{"formula": "orthorhombic Ba3Ag5", "sg": "Cmcm", "xc": "DFT (PBEsol)", "remark": "without LO-TO splitting", "highest-frequency Γ mode without LO–TO splitting [1/cm]": 126}
{"formula": "orthorhombic perovskite MgTiO3", "expt.": "MgTiO3 (R-3): formation enthalpy -3.2672 eV/atom", "xc": "DFT (PBEsol)", "ΔE_f [eV/atom]": -2.97}
{"formula": "triclinic La8AgGa2", "sg": "P-1", "case": "neutral Ga self-interstitial, 33 atoms/cell", "xc": "DFT (PBEsol)", "remark": "doubtful: the average over energy may be far from the value at the Fermi level itself, and can even change the other way", "density of states N(E) averaged over approximately E_F ± 0.4 eV [states/eV per atom]": 1.098}
{"formula": "monoclinic TaSn3SSe7", "sg": "Pm", "case": "neutral Se monovacancy (site 3 of 7), 24 atoms/cell", "xc": "r2SCAN+D3(BJ)-ATM", "density of states N(E) averaged over approximately E_F ± 0.4 eV [states/eV per atom]": 0.310}
{"formula": "LaFeSn3", "sg": "I4mm", "case": "(100) surface, 4.7 Å film", "xc": "HSE06 hybrid DFT", "work function [eV]": 3.83}
{"formula": "MoBr3", "sg": "Pmmn", "case": "neutral Cu interstitial, 32-atom cell", "xc": "PBEsol+DMFT", "largest local d moment surviving at long times in the paramagnet [μB]": 2.190, "max. instantaneous d moment [μB]": 2.547}
{"formula": "monoclinic ScHfZr2N4", "sg": "P2/m", "case": "neutral Hf-on-Sc antisite defect, 32 atoms/cell", "xc": "r2SCAN meta-GGA", "mean outward relaxation of the nearest neighbours around the defect [Å]": -0.016, "maximum atomic displacement in the host lattice [Å]": 0.034}
{"formula": "La2PtSe", "sg": "P63/mmc", "xc": "PET-OMAD-S (machine-learned potential)", "remark": "without LO-TO splitting", "highest-frequency Γ mode without LO–TO splitting [1/cm]": 158}
{"formula": "SrCa3Ge2", "sg": "Pmc21", "xc": "HSE06 hybrid DFT", "average volume per atom [Å3/atom]": 29.6}
{"formula": "monoclinic Pb5CdS6", "sg": "C2/m", "xc": "DFT-LDA", "remark": "doubtful", "average electron effective mass [m_0]": 0.20}
{"formula": "trigonal TaTi2C3", "sg": "P-3m1", "case": "(10-10) surface plane, 10.7 Å thick film", "xc": "SevenNet-0 (machine-learned potential)", "E_surf [J/m^2]": 3.58}
{"formula": "Ta4W5", "sg": "I4/mmm", "case": "(101) surface, 9.1 Å film", "xc": "PET-OMAD-S (machine-learned potential)", "E_surf [J/m^2]": 3.46}
{"formula": "tetragonal PuOs2Si2", "sg": "I4/mmm", "xc": "r2SCAN meta-GGA", "average volume per atom [Å3/atom]": 17.0}
{"formula": "CuAsO4", "sg": "I-4", "xc": "PBEsol+DMFT", "largest local d moment surviving at long times in the paramagnet [μB]": 0.000, "max. instantaneous d moment [μB]": 0.828}
{"formula": "trigonal CaZnIn", "sg": "P31m", "case": "Ga substitutional on Zn, 1/9 substitution", "xc": "r2SCAN+rVV10", "density of states N(E) averaged over approximately E_F ± 0.4 eV [states/eV per atom]": 0.496}
{"formula": "rhombohedral Ga4AlP3As2", "sg": "R3m", "xc": "HISS+SOC", "calculated min. direct gap [eV]": 2.338}
{"formula": "monoclinic Al5GaNP3As2", "sg": "Pm", "xc": "r2SCAN meta-GGA", "average volume per atom [Å3/atom]": 19.2}
{"formula": "NiCu2Sn4", "sg": "C2/m", "xc": "r2SCAN meta-GGA", "average volume per atom [Å3/atom]": 18.9}
{"formula": "orthorhombic W3MoC4", "sg": "Imm2", "case": "(100) surface plane, 7.2 Å thick film", "xc": "r2SCAN meta-GGA", "remark": "doubtful", "density of states N(E) averaged over approximately E_F ± 0.2 eV [states/eV per atom]": 0.338}
{"formula": "tetragonal NaTaN2", "sg": "I-42d", "case": "Si substitutional on N, 1/16 substitution", "xc": "r2SCAN+D3(BJ)", "ΔE_sub [eV]": 5.02}
{"formula": "monoclinic Sc4FeBi", "sg": "C2/c", "case": "(010) surface plane, 12.4 Å thick film", "xc": "HSE06 hybrid DFT", "density of states N(E) averaged over approximately E_F ± 0.2 eV [states/eV per atom]": 0.520}
{"formula": "orthorhombic TaV4Ni", "sg": "Cmmm", "xc": "r2SCAN-L", "density of states N(E) averaged over approximately E_F ± 0.4 eV [states/eV per atom]": 1.201}
{"formula": "tetragonal MoRhPt", "sg": "I4mm", "case": "(110) surface plane, 7.7 Å thick film", "xc": "BEEF-vdW", "remark": "doubtful: it includes the strain energy of another functional's geometry", "E_surf [J/m^2]": 2.48}
{"formula": "monoclinic LaPd6Cu6", "sg": "C2/m", "case": "neutral Cu monovacancy (site 2 of 2), relative to the pure elements, supercell of 26 atoms", "xc": "HSE06 hybrid DFT", "remark": "doubtful: it includes the strain energy of another functional's geometry", "ΔE_f [eV]": 1.09}